H2O adsorbed on Si-CH3-terminated a-SiO2 (4.1 Si-CH3 nm⁻²), coverage 0.69 × 10¹⁴ cm⁻², molecular state
functional: r2SCAN+rVV10
remark: one small patch, and a learned potential made the glass
shortest hydrogen bond (O-H···O, from the adsorbate's H to the acceptor): 2.09 Å
largest change in O-H bond length on adsorption: 0.004 Å